CdSrRb₂Cl₆ [Fm-3m, #225] was studied in PBEsol+D3(BJ), where its ΔHf equals -2.0 eV per atom. Within r2SCAN, WV₂Si₂ [P4/mbm, #127] is found to have a ΔHf of -0.4 eV per atom. ZnCs₂Cl₄F [P4/mmm, #123] was studied in HSE06, where its ΔHf equals -1.6 eV per atom. Within TM, La₂N [P4/mmm, #123] is found to have a ΔHf of -0.9 eV per atom. Within PBEsol, MgSiN₂ [Cm, #8] is found to have a ΔHf of -1.1 eV per atom. ordered Hf₀.₂₅Zr₀.₅Ti₀.₂₅N [Pmm2, #25] was studied in PET-OMat-S (machine-learned potential), where its ΔHf equals -1.8 eV per atom. BaAg2Ge2 [I4/mmm] was studied in MACE-MPA-0 (machine-learned potential), where its ΔHf equals -0.3 eV per atom. Within MACE-MPA-0 (machine-learned potential), Sn₄Te₅ [I4/m, #87] is found to have a ΔHf of -0.2 eV per atom.